Simulation summary

CuInSSe (I212121) was studied in DFT-LDA, where its V/N equals 21.8 A^3/atom.
Within HSE06+D3(BJ), ordered Sc₀.₅In₀.₅N (R3̄m) (under uniaxial strain of +1.5% in the [11̄00] direction) is found to have a calculated lowest direct band-gap energy E_dir of 3.321 eV.
A two-dimensional crystal of SnO₂ (+1% in-plane uniaxial strain perpendicular to the shortest lattice vector) was studied in GGA-PBE, where its me* equals 0.35 mₑ.
Within GGA-PBEsol, GaSb-I is found to have a bulk modulus B of 51 GPa. In the lab, it shows a bulk modulus of 56.35 GPa (cubic, 298 K).
Sc₂Cd₃SnO₈ (Cm) was studied in revTPSS (remark: doubtful: it includes the strain energy of another functional's geometry), where its heat of formation equals -1.97 eV atom⁻¹.
GaBNP (P3m1) was studied in r²SCAN, where its softest optical mode frequency at q = 0 (negative if unstable) equals 173.8 cm-1.
RuCo6 (Cmcm) was studied in GGA-PBEsol, where its density of states within about 0.4 eV of the Fermi energy equals 1.452 states/eV per atom, its spin polarization ratio near the Fermi energy equals -27.35 % and its largest local magnetic moment (spin contribution) equals 1.632 μ_B.
Within PET-MAD-S 1.6 (machine-learned potential), ordered Ga₀.₇₅Al₀.₂₅As (R3m) (under uniaxial strain of +2% in the [11̄00] direction) is found to have a V/N of 23.1 A^3/atom.
ordered WGe₀.₅Si₁.₅ (Imma) (at a pressure of 6 GPa) was studied in GGA-PBEsol, where its density of states within about 0.4 eV of the Fermi energy equals 0.161 states/eV per atom.
Within GGA-PBEsol, ordered Zr₀.₅Ti₀.₅O₂ (Pc) (same cell size and shape as HfZrO₄) is found to have an average nearest-neighbor distance ⟨dNN⟩ of 1.920 angstrom and a ⟨d⟩ from the Ti site to its 7 NNs of 2.154 angstrom.
Within GGA-PBE, Na₂Pd₃Ni₃Ge₄ (P6/mmm) (under uniaxial strain of +0.5% in the [0001] direction) is found to have a V/N of 16.8 A^3/atom.
WNb₃ (Pmma) was studied in PET-OMAD-S (machine-learned potential), where its GH equals 40.77 GPa and its polycrystalline Young's modulus (Hill) equals 113.5 GPa.